Within r2SCAN+rVV10, scandium-doped wurtzite GaN (50% of cation sites) with dopants only in alternate basal planes (stress-free, Ga24Sc24N48 cell, lowest unconstrained path found for polarization reversal in 48 formula units) (remark: not checked against measurements) is found to have a polarisation switching barrier of 69.9 meV per formula unit.
COOH* → CO* + OH* on the N-terminated ε-TaN(10-11) surface was studied in rev-vdW-DF2 (remark: not checked against measurements), where its reaction energy at infinite separation of the adsorbed species equals -0.96 eV.
An O atom (bonded to 4 In at 2.14 to 2.24 Å) in In₂O₃ (amorphous) (defect-free, quenched sample 1) was studied in LAK on r2SCAN geometries (remark: such values missed their lab check; a learned potential made the glass), where its ¹⁷O NMR quadrupolar coupling parameter C_Q equals -1.60 MHz.
Within HSE06 hybrid DFT, a Nb atom occupying a Ti lattice site (Nb_Ti) in rutile (titanium dioxide) is found to have a nearest-neighbour distance dNN of Nb (neighbour: O), charge +1 of 1.95 Å, a Nb dopant offset from the lattice site at q = +1 of 0.01 Å, a nearest-neighbour distance dNN of Nb (neighbour: O), charge 0 of 1.91 Å and a Nb dopant offset from the lattice site at q = 0 of 0.05 Å.
Within PBEsol + Landauer transport, the CsCl-type NiAl(110) / about 10 Å of melt-quenched Ti2ON / CsCl-type NiAl(110) junction (the lowest in energy of 3 small samples, listed from the bottom up, close-packed rows parallel) (remark: the same calculation in r2SCAN missed its lab check on sharp joins of pure metals; a learned potential made the glass; its magnetic state is unsure) is found to have an AR of 3.98 fΩ m², a mean reflection coefficient for electrons of 80.6 % and a Landauer G/A of 0.2027 ×10¹⁵ S/m².
Within r2SCAN meta-GGA, Ge on Ga's site in α-Ga2O3 (R-3c) is found to have a nearest-neighbour distance dNN of Ge (neighbour: O), charge +1 of 1.87 Å and a Ge dopant offset from the lattice site at q = +1 of 0.07 Å.
Within r2SCAN+rVV10, monolayer WS2 (remark: a thin slab's edges, which may be those of its other face) is found to have a valence band maximum relative to the vacuum level of -5.95 eV and a conduction band minimum relative to the vacuum level of -3.98 eV.
Within transition-state theory on RPBE//r2SCAN+rVV10, the ligand transfer F* + AlCl(CH3)2 → Cl* + AlF(CH3)2, which hands Cl to a top Zr atom (originally bonded to 5 F and 3 O) on fluorine-terminated m-ZrO₂(-111) with a F surface density of 18.0 nm⁻² (1.33 nm² cell) (remark: r2SCAN+rVV10 missed its lab check on barriers; a higher saddle may lie on the way; the barrier may be largely the molecule's release from another site; the products lie above the transition state; the starting site has a lower form; the surface is metastable, as it has a lower form) is found to have a log10 of the rate in s⁻¹ at which a free site reacts over the barrier with the gas at 1 Torr, 150 °C of -9.5, a log10 of the rate in s⁻¹ at which a free site reacts over the barrier with the gas at 1 Torr, 250 °C of -7.8 and a log10 of the rate in s⁻¹ at which a free site reacts over the barrier with the gas at 1 Torr, 350 °C of -6.5.